Calculated properties

non-crystalline SiO2 bearing 4.1 surface OH groups per nm², reaction O-H* + O-Zr(NEt2)3* → (O)2Zr(NEt2)2* + HNEt2 (later ligand exchange; following O-H* + Zr(NEt2)4 → O-Zr(NEt2)3* + HNEt2; the grafted Zr is bonded to one O of the surface), 1.45 nm² cell | transition-state theory on HSE06-D3(BJ)//r²SCAN+rVV10 with a ωB97M-V cluster correction (remark: r2SCAN+rVV10 missed its lab check on barriers; may be largely strain; one patch of a glass that a learned potential made) | base-10 logarithm of the rate constant in s⁻¹ for crossing the activation barrier at 100 °C: 11.8
Si(100)-(2×1), with one OH and one H on each dimer, and every OH on the same side of the row, reaction O-H* + O-Sn(NMe2)3* → (O)2Sn(NMe2)2* + HNMe2 (later ligand exchange; following O-H* + Sn(NMe2)4 → O-Sn(NMe2)3* + HNMe2; the grafted Sn is bonded to one O of the surface), 1.18 nm² cell | transition-state theory on HSE06-D3(BJ)//r²SCAN+rVV10 (remark: r2SCAN+rVV10 missed its lab check on barriers; may be largely strain) | base-10 logarithm of the rate constant in s⁻¹ for crossing the activation barrier at 100 °C: 7.4 | base-10 logarithm of the rate constant in s⁻¹ for crossing the activation barrier at 200 °C: 8.5 | base-10 logarithm of the rate constant in s⁻¹ for crossing the activation barrier at 300 °C: 9.1 | base-10 logarithm of the rate constant in s⁻¹ for crossing the activation barrier at 400 °C: 9.6